- O vacancy with 2 N in place of 2 O beside it near the interface of amorphous HfO$_{2}$ on amorphous In$_{3}$GaZn$_{2}$O$_{8}$, 0.5 Å deep in a-In$_{3}$GaZn$_{2}$O$_{8}$, measured from interface 1: HISS (remark: one site in one model; the glass itself may hold the carrier; the defect moves or rebonds away from this site; includes a wider rearrangement of the stack; the same calculation in HSE06 missed its lab check) transition level above valence band of amorphous In3GaZn2O8 (+3/0) 2.57 eV
- interstitial H near the interface of amorphous Al2O3 on amorphous In3GaZn2O8, 0.2 Å into the amorphous Al2O3 from interface 2, bonded to 1 O at charge +1, bonded to 1 Ga at charge -1: TASK (remark: one site in one model; a metastable level in HSE06; the H stays a proton, with its electrons on the stack's own atoms; the same calculation in HSE06 missed its lab check) transition level above valence band of amorphous In3GaZn2O8 (0/-1) 1.30 eV